Computed values

With r²SCAN+U, we obtain for Na3Mn(BO3)(PO4) (No. 11) a quadrupole coupling size (B) of 2.54 MHz, a highest NQR line (B) of 1.31 MHz, a field gradient Vzz (P) of 1.61 ×10²¹ V/m² and a field gradient's asymmetry (P) of 0.96.
Calculations on ScMg3Pd3 (No. 160) with r2SCAN yield a quadrupole coupling size (Mg) of 9.37 MHz, a highest NQR line (Mg) of 2.80 MHz, a field gradient Vzz (Pd) of 12.5 ×10²¹ V/m², a field gradient's asymmetry (Pd) of 0.19, a quadrupole coupling size (Pd) of 200 MHz and a highest NQR line (Pd) of 59.6 MHz.
With r²SCAN+rVV10, we obtain for C19H12BrN (No. 2) a quadrupole coupling size (Br) of 542 MHz and a highest NQR line (Br) of 271 MHz.
Calculations on K2In2GeO6 (No. 12) with r2SCAN yield a quadrupole coupling size (In) of 157 MHz, a highest NQR line (In) of 26.1 MHz, a field gradient Vzz (Ge) of 2.40 ×10²¹ V/m², a field gradient's asymmetry (Ge) of 0.46, a quadrupole coupling size (Ge) of 11.4 MHz and a highest NQR line (Ge) of 1.86 MHz.